Calculated properties

Ag5 Zr1 (C2/m) by SCAN+rVV10 => computed VBM–CBM gap 0.00 eV
C1 Co1 Fe1 Ge2 La2 (Cm) by PBEsol => computed VBM–CBM gap 0.00 eV
Mn1 Si1 Ta4 (P4/mcc), (101) facet, 7.8 Å thick film by TASK => computed VBM–CBM gap 0.00 eV
MgTi4InN2 (P-6m2) by r2SCAN+D3(BJ)-ATM => computed VBM–CBM gap 0.00 eV
BaAuSn (Imm2), (100) surface, 4.9 Å film by r²SCAN => computed VBM–CBM gap 0.24 eV
Ag1 Au1 Sc1, (110)-cut slab, ca. 7 Å thick, outermost silver exchanged for cadmium by OFR2 => computed VBM–CBM gap 0.00 eV
Cs3 O4 Re1 (I4̄2m) by MS-B86bl => computed VBM–CBM gap 2.08 eV
C1 F1 La1 N2 (P2₁/m), (110) facet, 12.6 Å thick film by HSE06 => computed VBM–CBM gap 4.16 eV
Co2Ni3Al2 (C2/m), (100) surface, 11.2 Å film by HSE06 => computed VBM–CBM gap 0.00 eV
O4 Sr1 Te1 (Pbcn) by HISS => computed VBM–CBM gap 5.40 eV
C1 N2 Zr8 (C2/m), (010) facet, 3.8 Å thick film by HSE06 => computed VBM–CBM gap 0.00 eV
Ca3 Ge2 Ni7 (R3̄m) by HSE06 => computed VBM–CBM gap 0.00 eV